Calculated properties

[HSE06 + spin-orbit coupling] Ca2P2Se6 in P21/c, #14, valence-band holes: Seebeck coefficient α for a doping density of 1e+18/cm³ at 600 K = 744 μV K⁻¹, Seebeck coefficient α for a doping density of 1e+19/cm³ at 600 K = 546 μV K⁻¹, Seebeck coefficient α for a doping density of 1e+20/cm³ at 600 K = 348 μV K⁻¹, Seebeck coefficient α for a doping density of 1e+21/cm³ at 600 K = 152 μV K⁻¹
[r²SCAN] Ag2GeS3 in Cmc21: u_rms(S) along a at 298 K = 0.146 angstrom, root mean square displacement (RMSD) of S along the crystallographic b axis at 298 K = 0.139 angstrom, rms displacement of S along c at 298 K = 0.144 angstrom